Simulation summary

| Crystal | Space group | Method | Result |
|---|---|---|---|
| Ba3Ga2Al4 | C2/m | r2SCAN | free-carrier plasma frequency 2.71 eV; vF,rms 3.96 ×10⁵ m/s; product of electrical resistivity ρ and carrier mean free path λ 30.1 ×10⁻¹⁶ Ω m²; minimum plasma frequency 1.87 eV; max. plasma freq. 3.45 eV; ρλ product along the best axis 19.2 ×10⁻¹⁶ Ω m² |
| TaNb5Sb2 | P-4m2 | r2SCAN | free-carrier plasma frequency 2.36 eV; vF,rms 3.51 ×10⁵ m/s; product of electrical resistivity ρ and carrier mean free path λ 32.5 ×10⁻¹⁶ Ω m²; minimum plasma frequency 2.33 eV; max. plasma freq. 2.37 eV; ρλ product along the best axis 32.0 ×10⁻¹⁶ Ω m² |
| Ag8AuF6 | P-3, #147 | r2SCAN | free-carrier plasma frequency 2.72 eV; vF,rms 6.22 ×10⁵ m/s; product of electrical resistivity ρ and carrier mean free path λ 42.1 ×10⁻¹⁶ Ω m²; minimum plasma frequency 0.38 eV; max. plasma freq. 3.31 eV; ρλ product along the best axis 28.3 ×10⁻¹⁶ Ω m² |
| Gd3ZrO | Pm-3m | r2SCAN | free-carrier plasma frequency 2.12 eV; vF,rms 2.20 ×10⁵ m/s; product of electrical resistivity ρ and carrier mean free path λ 26.2 ×10⁻¹⁶ Ω m² |
| Ca2Ni3PdAs4 | P-4m2, #115 | r2SCAN | free-carrier plasma frequency 3.82 eV; vF,rms 4.28 ×10⁵ m/s; product of electrical resistivity ρ and carrier mean free path λ 16.1 ×10⁻¹⁶ Ω m²; minimum plasma frequency 3.33 eV; max. plasma freq. 4.04 eV; ρλ product along the best axis 14.5 ×10⁻¹⁶ Ω m² |
| Sr2Zn4In3Ga | P-4m2, #115 | r2SCAN | free-carrier plasma frequency 5.77 eV; vF,rms 9.04 ×10⁵ m/s; product of electrical resistivity ρ and carrier mean free path λ 13.8 ×10⁻¹⁶ Ω m²; minimum plasma frequency 5.39 eV; max. plasma freq. 5.95 eV; ρλ product along the best axis 12.7 ×10⁻¹⁶ Ω m² |
| Sr2CaPd4In3 | P-4m2 | r2SCAN | free-carrier plasma frequency 4.13 eV; vF,rms 5.33 ×10⁵ m/s; product of electrical resistivity ρ and carrier mean free path λ 16.1 ×10⁻¹⁶ Ω m²; minimum plasma frequency 3.86 eV; max. plasma freq. 4.27 eV; ρλ product along the best axis 14.8 ×10⁻¹⁶ Ω m² |
| Ba3Ce2UP6 | C2/m | r²SCAN+rVV10 | free-carrier plasma frequency 0.16 eV; vF,rms 0.14 ×10⁵ m/s; product of electrical resistivity ρ and carrier mean free path λ 292 ×10⁻¹⁶ Ω m²; minimum plasma frequency 0.04 eV; max. plasma freq. 0.19 eV; ρλ product along the best axis 196 ×10⁻¹⁶ Ω m² |
| Mg8Pt2Ge | Immm, #71 | r2SCAN | free-carrier plasma frequency 4.85 eV; vF,rms 6.93 ×10⁵ m/s; product of electrical resistivity ρ and carrier mean free path λ 15.6 ×10⁻¹⁶ Ω m²; minimum plasma frequency 4.36 eV; max. plasma freq. 5.48 eV; ρλ product along the best axis 12.1 ×10⁻¹⁶ Ω m² |
| Tl3RhO6 | R-3, #148 | r2SCAN | free-carrier plasma frequency 0.58 eV; vF,rms 1.52 ×10⁵ m/s; product of electrical resistivity ρ and carrier mean free path λ 280 ×10⁻¹⁶ Ω m²; minimum plasma frequency 0.55 eV; max. plasma freq. 0.60 eV; ρλ product along the best axis 254 ×10⁻¹⁶ Ω m² |
| Ti3Nb2Mn | P2_1/m, #11 | r2SCAN | free-carrier plasma frequency 3.13 eV; vF,rms 2.44 ×10⁵ m/s; product of electrical resistivity ρ and carrier mean free path λ 13.9 ×10⁻¹⁶ Ω m²; minimum plasma frequency 3.02 eV; max. plasma freq. 3.33 eV; ρλ product along the best axis 12.7 ×10⁻¹⁶ Ω m² |
| Zr7Co3 | P6_3mc, #186 | r2SCAN | free-carrier plasma frequency 1.69 eV; vF,rms 1.54 ×10⁵ m/s; product of electrical resistivity ρ and carrier mean free path λ 28.5 ×10⁻¹⁶ Ω m²; minimum plasma frequency 1.63 eV; max. plasma freq. 1.72 eV; ρλ product along the best axis 25.7 ×10⁻¹⁶ Ω m² |
| Mg3Au4Ga | P4/mmm, #123 | r2SCAN | free-carrier plasma frequency 7.54 eV; vF,rms 12.3 ×10⁵ m/s; product of electrical resistivity ρ and carrier mean free path λ 10.8 ×10⁻¹⁶ Ω m²; minimum plasma frequency 7.16 eV; max. plasma freq. 7.72 eV; ρλ product along the best axis 10.4 ×10⁻¹⁶ Ω m² |
| Sc4CO2N | I4/mmm, #139 | r2SCAN | free-carrier plasma frequency 4.26 eV; vF,rms 6.62 ×10⁵ m/s; product of electrical resistivity ρ and carrier mean free path λ 18.0 ×10⁻¹⁶ Ω m²; minimum plasma frequency 4.20 eV; max. plasma freq. 4.28 eV; ρλ product along the best axis 17.2 ×10⁻¹⁶ Ω m² |
| Cu5Au6In | P2/m | r2SCAN | free-carrier plasma frequency 7.66 eV; vF,rms 11.0 ×10⁵ m/s; product of electrical resistivity ρ and carrier mean free path λ 9.47 ×10⁻¹⁶ Ω m²; minimum plasma frequency 7.43 eV; max. plasma freq. 7.78 eV; ρλ product along the best axis 9.18 ×10⁻¹⁶ Ω m² |
| YZr2Ir3 | P4/mmm, #123 | r2SCAN | free-carrier plasma frequency 4.62 eV; vF,rms 4.56 ×10⁵ m/s; product of electrical resistivity ρ and carrier mean free path λ 11.0 ×10⁻¹⁶ Ω m²; minimum plasma frequency 4.28 eV; max. plasma freq. 4.79 eV; ρλ product along the best axis 10.1 ×10⁻¹⁶ Ω m² |
| InIrO4 | P2/c, #13 | r2SCAN | free-carrier plasma frequency 1.19 eV; vF,rms 1.27 ×10⁵ m/s; product of electrical resistivity ρ and carrier mean free path λ 50.4 ×10⁻¹⁶ Ω m²; minimum plasma frequency 0.42 eV; max. plasma freq. 1.96 eV; ρλ product along the best axis 18.9 ×10⁻¹⁶ Ω m² |
| Ca3Pd2P4 | C2/m | r2SCAN | free-carrier plasma frequency 3.47 eV; vF,rms 5.12 ×10⁵ m/s; product of electrical resistivity ρ and carrier mean free path λ 24.4 ×10⁻¹⁶ Ω m²; minimum plasma frequency 1.81 eV; max. plasma freq. 4.79 eV; ρλ product along the best axis 15.5 ×10⁻¹⁶ Ω m² |
| CuMnIrS4 | Imma, #74 | r2SCAN | free-carrier plasma frequency 1.04 eV; vF,rms 1.95 ×10⁵ m/s; product of electrical resistivity ρ and carrier mean free path λ 95.8 ×10⁻¹⁶ Ω m²; minimum plasma frequency 0.92 eV; max. plasma freq. 1.16 eV; ρλ product along the best axis 80.9 ×10⁻¹⁶ Ω m² |
| Fr2CrAs2 | Ibam | r²SCAN+rVV10 | free-carrier plasma frequency 1.65 eV; vF,rms 2.42 ×10⁵ m/s; product of electrical resistivity ρ and carrier mean free path λ 48.4 ×10⁻¹⁶ Ω m²; minimum plasma frequency 0.58 eV; max. plasma freq. 2.64 eV; ρλ product along the best axis 21.2 ×10⁻¹⁶ Ω m² |
| Zr2AlN | R-3m, #166 | r2SCAN | free-carrier plasma frequency 4.13 eV; vF,rms 5.52 ×10⁵ m/s; product of electrical resistivity ρ and carrier mean free path λ 17.0 ×10⁻¹⁶ Ω m²; minimum plasma frequency 4.12 eV; max. plasma freq. 4.13 eV; ρλ product along the best axis 16.1 ×10⁻¹⁶ Ω m² |
| Ag5Zn2Al2 | P-1 | r2SCAN | free-carrier plasma frequency 6.64 eV; vF,rms 10.8 ×10⁵ m/s; product of electrical resistivity ρ and carrier mean free path λ 12.5 ×10⁻¹⁶ Ω m²; minimum plasma frequency 6.36 eV; max. plasma freq. 6.91 eV; ρλ product along the best axis 11.8 ×10⁻¹⁶ Ω m² |
| La2NiPdGe2 | P-6m2, #187 | r2SCAN | free-carrier plasma frequency 4.09 eV; vF,rms 3.53 ×10⁵ m/s; product of electrical resistivity ρ and carrier mean free path λ 13.1 ×10⁻¹⁶ Ω m²; minimum plasma frequency 1.85 eV; max. plasma freq. 4.84 eV; ρλ product along the best axis 10.1 ×10⁻¹⁶ Ω m² |
| Sc2WCo5B2 | P4/mbm, #127 | r2SCAN | free-carrier plasma frequency 2.54 eV; vF,rms 2.94 ×10⁵ m/s; product of electrical resistivity ρ and carrier mean free path λ 24.3 ×10⁻¹⁶ Ω m²; minimum plasma frequency 1.68 eV; max. plasma freq. 3.71 eV; ρλ product along the best axis 12.2 ×10⁻¹⁶ Ω m² |
| Sc12Cu5In | Immm, #71 | r2SCAN | free-carrier plasma frequency 1.25 eV; vF,rms 1.43 ×10⁵ m/s; product of electrical resistivity ρ and carrier mean free path λ 51.1 ×10⁻¹⁶ Ω m²; minimum plasma frequency 1.11 eV; max. plasma freq. 1.38 eV; ρλ product along the best axis 42.7 ×10⁻¹⁶ Ω m² |
| MnPd3Zn2 | Cmmm, #65 | r2SCAN | free-carrier plasma frequency 3.84 eV; vF,rms 6.34 ×10⁵ m/s; product of electrical resistivity ρ and carrier mean free path λ 22.4 ×10⁻¹⁶ Ω m²; minimum plasma frequency 3.01 eV; max. plasma freq. 4.71 eV; ρλ product along the best axis 15.6 ×10⁻¹⁶ Ω m² |
| Zr6PtGa | Pm-3, #200 | r2SCAN | free-carrier plasma frequency 3.33 eV; vF,rms 2.75 ×10⁵ m/s; product of electrical resistivity ρ and carrier mean free path λ 14.0 ×10⁻¹⁶ Ω m²; spin polarization of the current 3 % |
| Y3Pt2Si3 | Cmcm, #63 | r2SCAN | free-carrier plasma frequency 2.76 eV; vF,rms 4.84 ×10⁵ m/s; product of electrical resistivity ρ and carrier mean free path λ 33.1 ×10⁻¹⁶ Ω m²; minimum plasma frequency 1.98 eV; max. plasma freq. 3.39 eV; ρλ product along the best axis 24.0 ×10⁻¹⁶ Ω m² |
| CaAu5Ga2 | Immm | r2SCAN | free-carrier plasma frequency 5.62 eV; vF,rms 8.36 ×10⁵ m/s; product of electrical resistivity ρ and carrier mean free path λ 13.5 ×10⁻¹⁶ Ω m²; minimum plasma frequency 5.38 eV; max. plasma freq. 5.97 eV; ρλ product along the best axis 11.5 ×10⁻¹⁶ Ω m² |
| Mo2Co6P3 | Pmmn, #59 | r2SCAN | free-carrier plasma frequency 1.84 eV; vF,rms 1.44 ×10⁵ m/s; product of electrical resistivity ρ and carrier mean free path λ 24.4 ×10⁻¹⁶ Ω m²; minimum plasma frequency 1.46 eV; max. plasma freq. 2.22 eV; ρλ product along the best axis 17.5 ×10⁻¹⁶ Ω m² |
| PtAu | R-3m, #166 | r2SCAN | free-carrier plasma frequency 6.92 eV; vF,rms 8.12 ×10⁵ m/s; product of electrical resistivity ρ and carrier mean free path λ 8.52 ×10⁻¹⁶ Ω m²; minimum plasma frequency 6.02 eV; max. plasma freq. 7.34 eV; ρλ product along the best axis 7.31 ×10⁻¹⁶ Ω m² |
| SrGaGe | P-6m2 | r2SCAN | free-carrier plasma frequency 4.51 eV; vF,rms 7.53 ×10⁵ m/s; product of electrical resistivity ρ and carrier mean free path λ 18.7 ×10⁻¹⁶ Ω m²; minimum plasma frequency 3.15 eV; max. plasma freq. 5.06 eV; ρλ product along the best axis 15.2 ×10⁻¹⁶ Ω m² |